Si at the Σ7 (0001) twist GB in hcp Ru, one Ru atom replaced by solute per 1.33 nm² of GB, 3.2 Å from the boundary plane by DFT-r2SCAN (remark: this method missed its lab check) → segregation energy from a substitutional site in bulk Ru (negative if bound) 0.07 eV
P at the coincidence interface of Ru(0001) with Ti-terminated TiN(111), substituting on the most compressed Ru site, one solute atom per 1.01 nm², matched at 16:13 surface cells, rotated by 13.9°, TiN strained by 0.3% and 0.3% by DFT-r2SCAN (remark: not checked against measurements; an idealized interface, with no sites tried inside the TiN) → segregation energy from a substitutional site in bulk Ru (negative if bound) -0.30 eV